DFT results

DFT (r2SCAN) predicts that W2Ir5Pd (Amm2, no. 38) has an interband part of Im ε(ω) at a photon energy of 0.5 eV of 110, an interband part of Im ε(ω) at a photon energy of 0.75 eV of 62, an interband part of Im ε(ω) at a photon energy of 1 eV of 39, an interband part of Im ε(ω) at a photon energy of 1.25 eV of 34, an interband part of Im ε(ω) at a photon energy of 1.5 eV of 33 and an interband part of Im ε(ω) at a photon energy of 2 eV of 34.